[r2SCAN+rVV10] La₂Te (Cmcm, No. 63): interband imaginary permittivity ε″ at 0.5 eV = 52, interband imaginary permittivity ε″ at 0.75 eV = 41, interband imaginary permittivity ε″ at 1 eV = 30, interband imaginary permittivity ε″ at 1.25 eV = 24, interband imaginary permittivity ε″ at 1.5 eV = 18, interband imaginary permittivity ε″ at 2 eV = 12
[DFT-r2SCAN] Nb₈Au (I4/mmm, No. 139): interband imaginary permittivity ε″ at 0.5 eV = 145, interband imaginary permittivity ε″ at 0.75 eV = 85, interband imaginary permittivity ε″ at 1 eV = 67, interband imaginary permittivity ε″ at 1.25 eV = 50, interband imaginary permittivity ε″ at 1.5 eV = 37, interband imaginary permittivity ε″ at 2 eV = 24
[DFT-r2SCAN] Co₂CuAl₃ (P4/mmm, No. 123): interband imaginary permittivity ε″ at 0.5 eV = 56, interband imaginary permittivity ε″ at 0.75 eV = 45, interband imaginary permittivity ε″ at 1 eV = 38, interband imaginary permittivity ε″ at 1.25 eV = 27, interband imaginary permittivity ε″ at 1.5 eV = 22, interband imaginary permittivity ε″ at 2 eV = 12
[DFT-r2SCAN] Ca2YZrAs4 (P2/m): interband imaginary permittivity ε″ at 0.5 eV = 13, interband imaginary permittivity ε″ at 0.75 eV = 18, interband imaginary permittivity ε″ at 1 eV = 10, interband imaginary permittivity ε″ at 1.25 eV = 13, interband imaginary permittivity ε″ at 1.5 eV = 12, interband imaginary permittivity ε″ at 2 eV = 10
[r2SCAN+rVV10] BaIn₂As (P4mm, No. 99): interband imaginary permittivity ε″ at 0.5 eV = 0.04, interband imaginary permittivity ε″ at 0.75 eV = 4.2, interband imaginary permittivity ε″ at 1 eV = 14, interband imaginary permittivity ε″ at 1.25 eV = 13, interband imaginary permittivity ε″ at 1.5 eV = 13, interband imaginary permittivity ε″ at 2 eV = 15
[DFT-r2SCAN] Y₂Ru₂Zn₁₅ (R-3m, No. 166): interband imaginary permittivity ε″ at 3 eV = 12, interband imaginary permittivity ε″ at 5 eV = 9.1
[DFT-r2SCAN] ZrNbSb (Pnma, No. 62): interband imaginary permittivity ε″ at 3 eV = 15, interband imaginary permittivity ε″ at 5 eV = 7.8
[DFT-r2SCAN] Mg₄Pt₁₅In (P4/mmm, No. 123): interband imaginary permittivity ε″ at 0.5 eV = 54, interband imaginary permittivity ε″ at 0.75 eV = 35, interband imaginary permittivity ε″ at 1 eV = 33, interband imaginary permittivity ε″ at 1.25 eV = 35, interband imaginary permittivity ε″ at 1.5 eV = 31, interband imaginary permittivity ε″ at 2 eV = 29
[DFT-r2SCAN] YRuAl₃ (Pm-3m, No. 221): interband imaginary permittivity ε″ at 0.5 eV = 26, interband imaginary permittivity ε″ at 0.75 eV = 14, interband imaginary permittivity ε″ at 1 eV = 7.5, interband imaginary permittivity ε″ at 1.25 eV = 13, interband imaginary permittivity ε″ at 1.5 eV = 20, interband imaginary permittivity ε″ at 2 eV = 18
[DFT-r2SCAN] Mo2NiP3 (C2/m): interband imaginary permittivity ε″ at 3 eV = 15, interband imaginary permittivity ε″ at 5 eV = 13
[DFT-r2SCAN] YCu2As2O4Te2 (C2/m): interband imaginary permittivity ε″ at 3 eV = 4.5, interband imaginary permittivity ε″ at 5 eV = 6.7
[DFT-r2SCAN] YGa₅ (Cmmm, No. 65): interband imaginary permittivity ε″ at 0.5 eV = 140, interband imaginary permittivity ε″ at 0.75 eV = 101, interband imaginary permittivity ε″ at 1 eV = 66, interband imaginary permittivity ε″ at 1.25 eV = 52, interband imaginary permittivity ε″ at 1.5 eV = 45, interband imaginary permittivity ε″ at 2 eV = 37
[DFT-r2SCAN] Sr₂GaSi₃ (Fmmm, No. 69): interband imaginary permittivity ε″ at 0.5 eV = 28, interband imaginary permittivity ε″ at 0.75 eV = 30, interband imaginary permittivity ε″ at 1 eV = 35, interband imaginary permittivity ε″ at 1.25 eV = 14, interband imaginary permittivity ε″ at 1.5 eV = 7.3, interband imaginary permittivity ε″ at 2 eV = 3.9
[DFT-r2SCAN] ScHfSe₃ (C2/m, No. 12): interband imaginary permittivity ε″ at 0.5 eV = 4.9, interband imaginary permittivity ε″ at 0.75 eV = 2.1, interband imaginary permittivity ε″ at 1 eV = 2.5, interband imaginary permittivity ε″ at 1.25 eV = 3.6, interband imaginary permittivity ε″ at 1.5 eV = 3.9, interband imaginary permittivity ε″ at 2 eV = 1.8
[DFT-r2SCAN] Au₂GaSb (R3m, No. 160): interband imaginary permittivity ε″ at 3 eV = 10, interband imaginary permittivity ε″ at 5 eV = 4.0
[DFT-r2SCAN] CeNiP (P6₃/mmc, No. 194): interband imaginary permittivity ε″ at 0.5 eV = 18, interband imaginary permittivity ε″ at 0.75 eV = 18, interband imaginary permittivity ε″ at 1 eV = 21, interband imaginary permittivity ε″ at 1.25 eV = 27, interband imaginary permittivity ε″ at 1.5 eV = 26, interband imaginary permittivity ε″ at 2 eV = 16